{"formula": "K2WAgF6", "sg": "Fm-3m", "xc": "DFT (PBEsol)", "calculated electronic band gap [eV]": 0.00}
{"formula": "β-silicon nitride", "case": "under uniaxial strain of +3.6% in the [1-100] direction", "xc": "r2SCAN meta-GGA", "calculated electronic band gap [eV]": 5.00, "measured": "unstrained Si3N4 (amorphous): band gap = 5.0 eV (approximate value)"}
{"formula": "orthorhombic MoTi", "sg": "Pmm2", "xc": "r2SCAN+rVV10", "calculated electronic band gap [eV]": 0.00}
{"formula": "monoclinic GeO6Si2", "sg": "C2", "case": "under uniaxial strain of +3% in the [100] direction", "xc": "GW (G₀W₀@PBE)", "calculated electronic band gap [eV]": 7.59}